Calculated properties

Within PET-OMat-S (machine-learned potential), FeRuSrGe₂ [I-4m2] is found to have a bulk modulus B of 66 GPa.

A (110) surface slab of BiSn₂Sr₂ (thickness t ≈ 9 Å (ordered-cell indices), In substitution at the outermost Sn sites) was studied in TM, where its workfunction equals 3.06 eV.

Within r2SCAN+SOC, As_{Ti} in rock-salt titanium carbide [Fm-3m] (1 of 16 replaced) is found to have an electronic DOS in a window of about ±0.4 eV centered on the Fermi energy of 0.196 states/eV per atom.

Within PET-MAD-S 1.6+D3(BJ) (machine-learned potential), Sr₂RaF₆ (100) [I4/mmm] (6.3 Å thin film) is found to have a specific surface energy of 0.67 J m-2.

Cu2SiSe4 [I-42m] was studied in vdW-DF3-opt1, where its electronic DOS in a window of about ±0.4 eV centered on the Fermi energy equals 0.682 states/eV per atom.

The (100) surface of BaAg4Sb2 [P42/mnm] (12.7 Å film) was studied in HSE06, where its calculated energy gap equals 0.00 eV.

Within optPBE-vdW, the (110) surface of Zr4Zn3Al [P4/mmm] (8.6 Å film) is found to have a calculated energy gap of 0.00 eV.

Within LDA, WNi2Cu [P4/mmm] (remark: without LO-TO splitting) is found to have an ω_max(Γ) of 284 1/cm.

ordered Li₄OBr₀.₅Cl₁.₅ [Amm2] was studied in PBEsol (remark: doubtful), where its directionally averaged hole effective mass (harmonic mean) equals 1.715 m_e.

Pd₃Pt₄Ir (100) [I4/mmm] (7.8 Å thin film) was studied in HSE06, where its workfunction equals 5.45 eV.

Mn_{Sb} in Y₆Sb₂As₃Te [P-1] (1 of 6 replaced) was studied in PBEsol, where its lattice parameter a equals 4.156 Å, its cell parameter along the b axis equals 8.412 Å, its cell length c equals 9.446 Å and its per-atom volume change ΔV/V0 equals -0.625 %.

Zn₃Mg₄ (0001) [P6₃/m] (11.5 Å thin film) was studied in optPBE-vdW, where its workfunction equals 3.96 eV.